- diamond(111), with one H on each top C atom, after replacing 18.3 H per nm² by F, 0.88 nm² slab cell: HSE06//r2SCAN+rVV10 (remark: r2SCAN+rVV10 missed its lab check on level shifts) shift of the vacuum level from the unmodified surface (against the potential deep in the slab) 4.97 eV
- cubic SrTiO3 (Pm-3m) with Ta on 3.7% of the Ti sites (6.2×10²⁰ cm⁻³), periodic array of neutral dopants, at the undoped r2SCAN lattice, no spin-orbit coupling: TASK on r2SCAN geometries (remark: not checked against measurements; forms that distort the whole host were lower) band velocity relative to the undoped band's (corrected for the array's band folding, at the Fermi surface) 1.01, spectral weight kept by the unfolded band (at the Fermi surface) 100 %, share of the band on Ta (at the Fermi surface) 1.7 %, share of the band on the replaced atom before doping (at the Fermi surface) 3.6 %
- α-cristobalite SiO2(101) with 4.9 single silanols per nm², loss peak (mostly the O-H stretch of weakly hydrogen-bonded OH bonded to Si; the lower in wavenumber of 2 such) in the infrared difference spectrum (after less before, reacting groups only, field normal to the surface, 20 cm-1 line width) of the step O-HfI3* + H2S → O-HfI2(SH)* + HI (earlier: HfI4 binds at O-H and loses I as HI), 1.6 nm² cell: r2SCAN+rVV10 (remark: not checked against measurements; the product may have lower forms) infrared intensity lost (per cell, as that of one line of the same height) 120 km/mol
- aqueous reaction CH3C(O)OOH + H16GeO2Si9 (SMILES O[Si]1(O)[SiH]2[SiH2][SiH]3[SiH2][SiH]([SiH2]2)[SiH2][GeH]1[SiH2]3) → CH3COOH + H16GeO3Si9 (SMILES O[Si]1(O)[O][GeH]2[SiH2][SiH]3[SiH2][SiH]([SiH2][SiH]1[SiH2]3)[SiH2]2), undissociated solutes at 1 mol L⁻¹ in pure water, no explicit solvent molecules: LC-ωPBE-D3(BJ)/SMD//B3LYP-D4 (remark: checked against only a few measurements) Gibbs energy of reaction at 25 °C -442.3 kJ/mol
- Ge/Ce co-doped tetragonal ZrO₂ (P42/nmc) with 3.12% Ge and 3.12% Ce on the cation sites, unstressed, disorder represented by a single Zr₃₀GeCeO₆₄ quasirandom cell: HSE06 (remark: not checked against measurements) shortest edge of the pseudocubic cell 5.080 Å, middle edge of the pseudocubic cell 5.083 Å, longest edge of the pseudocubic cell 5.206 Å
- the Σ11 (332)[1-10] symmetric tilt grain boundary in rock-salt HfN: RPBE (remark: not checked against measurements; the cut leaves faces that lie above the crystal's plain ones; may depend on the cell's size) work of separation 2.92 J/m²
- diamond-cubic Ge (Fd-3m), Hg on Ge's site, at the measured lattice, charge 0, spin 1, about C3v symmetry, nucleus: Hg with 4 Ge at 2.50 to 2.57 Å, part of the defect and with the most spin: HSE06 (remark: the ground state is unsure; probably depends on the cell's size; sensitive to the k-mesh) net spin on the atom (in its Voronoi cell) 0.196 electrons, net s spin on the atom (in its PAW sphere) -0.007 electrons, net p spin on the atom (in its PAW sphere) 0.105 electrons, net d spin on the atom (in its PAW sphere) 0.026 electrons
- third transition state in the aqueous oxidation of the Si-H bond of Si(CH3)3-H (a cluster model of hydrogen-rich SiC or SiCO) by HO2⁻, 3 further explicit waters, etchant at 1 mol/L, multistep oxidation; at this point: H-O forms and O-O breaks: B3LYP-D4/C-PCM Si-H distance (bond to the leaving group) 5.137 Å, magnitude of the imaginary frequency 792 cm-1
- bare θ-TaN(0001), ending in Ta, surface Ta atom (bonded to H and 3 N, and to C of the adsorbate; level with the adsorbate-free surface's top heavy atom) beside reacted SiMe3(NMe2) (split into C4H12NSi (on Ta), CH2 (on Ta) and H (on Ta)), adsorbed at a surface density of 1.12 × 10¹⁴ per cm²: PBEsol ΔSCF on r2SCAN+rVV10 geometries (remark: its lab check passed, but had no case like this; the surface is metastable, as it has a lower form; its calibration, in a metal, may not carry over; other products may be lower) core-level Ta 4f7/2 binding energy (from the Fermi level, calibrated to one measured line) 22.73 eV
- niobium disilicide (NbSi₂) (P6₂22, hexagonal), Os impurity, element-rich limits at μi = μi(pure element) or where a vacancy formation energy reaches zero, other compounds neglected: optB86b-vdW on r2SCAN geometries (remark: the same calculation in r2SCAN missed its lab check; this route is in doubt) equilibrium activation energy of diffusion by Nb vacancies, from its most stable site (Nb-rich) 8.29 eV, equilibrium activation energy of diffusion by Nb vacancies, from its most stable site (Si-rich) 6.69 eV
- gaseous SeH(NHtBu), name: (tert-butylamido)hydridoselenium: ωB97X-D3(BJ) zero-point energy 4.012 eV
- amorphous In-Ga-Zn-O (In:Ga:Zn = 1:1:4), O atom (bonded to 2 Ga and 2 Zn; to 2 Ga and 1 Zn without the defect; 3.76 Å from the defect) at interstitial H (charge +1; as a hydroxyl; nearest metals Zn at 2.3 Å, Ga at 2.4 Å, Zn at 2.5 Å, Ga at 2.6 Å and Zn at 3.1 Å): LAK on r2SCAN geometries (remark: such values missed their lab check; a learned potential made the glass; includes a lasting rearrangement of the glass) quadrupole coupling C_Q of ¹⁷O 4.14 MHz